DFT results

Crystal, Symmetry, Functional, Lightness (L*), a*, b* coordinate in CIELAB colour space, Colour coordinate C* (CIELAB)
SrMgGa3, Cmcm, r²SCAN, 75, 4, -1, 4
HfZrCo2, P4/mmm, r²SCAN, 73, 1, -5, 5
Hf2CuIn intermetallic, #139, r²SCAN, 74, 5, 5, 7
YScAu4Zn2 intermetallic, #166, r²SCAN, 81, 3, 7, 7
Ti3AuC (titanium gold carbide), #11, r²SCAN, 76, 0.00, 3, 3
Ca2Ag9In intermetallic, #166, r²SCAN, 90, 0.00, 7, 7
Ca2Ni3RhGa4 intermetallic, #115, r²SCAN, 84, 0.00, 8, 8
ScCu2Zn4 intermetallic, #139, r²SCAN, 79, 3, 4, 4
La3MgCo, C2/m, r²SCAN, 82, 0.00, 0.00, 0.00
La2Ir4Ge3As, #115, r²SCAN, 73, 1, 2, 2
BaIr2Si2 (barium iridium silicide), #70, r²SCAN, 67, -7, -1, 7
BaPd4Si2 (barium palladium silicide), #136, r²SCAN, 77, 2, 1, 2
MnRuZn2 intermetallic, #139, r²SCAN, 79, -3, -3, 4
LaY2In intermetallic, #44, r²SCAN, 80, 1, 3, 3
Hf3Nb2In3 intermetallic, #71, r²SCAN, 80, -1, 4, 4
Li3Pd4Ga2 intermetallic, #164, r²SCAN, 85, 0.00, 13, 13
YSc6Se8 (yttrium scandium selenide), #225, r²SCAN, 36, 12, -31, 33
InIr2Te3 (indium iridium telluride), #164, r2SCAN+rVV10, 75, 1, 0.00, 1
Pd5Cu3 intermetallic, #69, r²SCAN, 84, 0.00, 5, 5
SrCrIn5 intermetallic, #123, r²SCAN, 86, 0.00, -1, 1
Sr2Au3AlSn4 intermetallic, #115, r²SCAN, 78, -1, 0.00, 1
Ta2FeCoRh2Zn2, #115, r²SCAN, 77, 0.00, 1, 1
fcc elemental gadolinium, -, r²SCAN, 74, -1, 1, 1
CoAl3 intermetallic, #62, r²SCAN, 74, 0.00, -2, 2